MgCaO$_2$ (R$\bar{3}$m), -2.4% biaxial strain in the (0001) plane
functional: DFT (r2SCAN)
remark: without LO-TO splitting
ω$_{max}$(Γ): 552 1/cm

CsNaTe (P$\bar{6}$m2)
functional: PET-OMAD-S (machine-learned potential)
remark: without LO-TO splitting
ω$_{max}$(Γ): 185 1/cm

Nb$_2$ZnC (P6$_3$/mmc), -1% biaxial strain in the (10-10) plane
functional: PET-OMat-S (machine-learned potential)
remark: without LO-TO splitting
ω$_{max}$(Γ): 655 1/cm

YZrSnC (P$\bar{6}$m2)
functional: DFT (PBEsol)
remark: without LO-TO splitting
ω$_{max}$(Γ): 500 1/cm

BiNO$_2$F$_6$ (Cmmm), at 6 GPa
functional: HSE06+D3
remark: without LO-TO splitting
ω$_{max}$(Γ): 2616 1/cm

ZnGeSe$_2$ (R3m)
functional: rev-vdW-DF2
remark: without LO-TO splitting
ω$_{max}$(Γ): 220 1/cm

barium aluminum tantalate (Fm$\bar{3}$m), at 10 GPa
functional: DFT (PBEsol)
remark: without LO-TO splitting
ω$_{max}$(Γ): 838 1/cm

V2Pt3 (I4/mmm)
functional: DFT (PBEsol)
remark: without LO-TO splitting
ω$_{max}$(Γ): 315 1/cm